DFT results

When Ti substituting for Si at the (113) twin boundary in C54 TiSi2 (2.79 solute atoms per nm², with a the shortest axis and c the longest) is calculated with r2SCAN, the shortest Ti–Si interatomic distance is 2.68 Å, the min. Ti-Ti interatomic distance, d<sub>min</sub> is 2.79 Å, the Bader charge q<sub>B</sub> of the Ti impurity is 1.12 e and the extra boundary-normal displacement of the grains compared with the clean boundary (positive = expansion) is 0.11 Å.